Computed values

At the PET-OMAD-S (machine-learned potential) level, monoclinic VNbMo$_2$ (P2/m) shows a G$_H$ of 58.64 GPa, a Hill Young's modulus E$_H$ of 160.8 GPa, a ν (Hill average) of 0.371, a speed of sound (longitudinal, polycrystalline) of 5.594 km/s, a transverse sound velocity v$_t$ of the polycrystalline aggregate of 2.531 km/s and a Debye temperature from elastic constants of 342.8 K.

At the PET-OMAD-S (machine-learned potential) level, hexagonal K$_3$Sb (P6$_3$/mmc) shows a G$_H$ of 6.46 GPa, a Hill Young's modulus E$_H$ of 16.50 GPa, a single-crystal elastic constant C11 of 23.84 GPa, a single-crystal elastic constant C12 of 10.70 GPa, a single-crystal elastic constant C13 of 3.74 GPa and a single-crystal elastic constant C33 of 27.23 GPa.

According to PET-OMat-S (machine-learned potential), HgInGaS4 (Aem2) has a G$_H$ of 15.78 GPa and a Hill Young's modulus E$_H$ of 40.43 GPa.

At the MACE-MPA-0+D3(BJ) (machine-learned potential) level, NaLiY2S4 (P1) (P1 order) shows a G$_H$ of 36.82 GPa, a Hill Young's modulus E$_H$ of 90.81 GPa, a maximum phonon frequency at Γ (simulation cell) of 329.9 cm⁻¹, a ΔE relative to the C2/m configuration of 26.30 meV atom⁻¹, a ν (Hill average) of 0.233 and a speed of sound (longitudinal, polycrystalline) of 5.595 km/s.

At the MACE-MPA-0 (machine-learned potential) level, wurtzite BP shows a G$_H$ of 101.7 GPa, a Hill Young's modulus E$_H$ of 247.4 GPa, a single-crystal elastic constant C11 of 298.3 GPa, a single-crystal elastic constant C12 of 93.77 GPa, a single-crystal elastic constant C13 of 42.83 GPa and a single-crystal elastic constant C33 of 354.8 GPa. Measurements on BP (F-43m) find a shear modulus of 136 GPa and a Young's modulus of 324 GPa.

At the rigid-ion Morse (force field) level, tetragonal ordered Ba$_{0.5}$Ca$_{0.5}$ZrO$_3$ (P4/mmm) shows a G$_H$ of 97.54 GPa, a Hill Young's modulus E$_H$ of 248.4 GPa, a single-crystal elastic constant C11 of 398.0 GPa, a single-crystal elastic constant C12 of 77.36 GPa, a single-crystal elastic constant C13 of 72.56 GPa and a single-crystal elastic constant C33 of 400.7 GPa.

According to SevenNet-l3i5 (machine-learned potential), tetragonal ordered MgTe$_{0.5}$S$_{0.5}$ (P4/mmm) has a G$_H$ of 31.03 GPa, a Hill Young's modulus E$_H$ of 78.41 GPa, a single-crystal elastic constant C11 of 98.87 GPa, a single-crystal elastic constant C12 of 34.09 GPa, a single-crystal elastic constant C13 of 32.43 GPa and a single-crystal elastic constant C33 of 101.3 GPa.

According to MACE-MPA-0 (machine-learned potential), rhombohedral ordered In$_{0.5}$Ga$_{0.5}$P$_{0.5}$Sb$_{0.5}$ (R3m) (under 3 GPa) has a G$_H$ of 25.65 GPa, a Hill Young's modulus E$_H$ of 68.60 GPa, a single-crystal elastic constant C11 of 110.8 GPa, a single-crystal elastic constant C12 of 53.35 GPa, a single-crystal elastic constant C13 of 44.46 GPa and a single-crystal elastic constant C33 of 126.0 GPa.